transition-state theory on rev-vdW-DF2//r²SCAN+rVV10 (no better than guessing on published processes) gives the initial uptake of bis(ethylcyclopentadienyl)ruthenium after the inhibitor butanal (100 Pa; a full layer wherever it stays) on bare Mo(110) versus methylated amorphous SiO₂ (a model of SiOCH), with 2.8 Si-CH₃ and 1.4 OH per nm² (10 Pa precursor partial pressure) (remark: this method missed its lab check on sticking probabilities; first steps on ideal surfaces, not a film's selectivity; one patch of a glass that a learned potential made; the limits are for a further step that takes 1 s or no time; the slab may have a lower form; this approach missed its lab check on selectivity; uptake on Mo(110) may be too high; uptake on SiOCH may be too high) a lower limit of log10 of the uptake-rate ratio Mo(110)/SiOCH at 150 °C of -15.2 and an upper bound for the uptake rate on Mo(110) relative to that on SiOCH, as log10, at 150 °C of -12.2.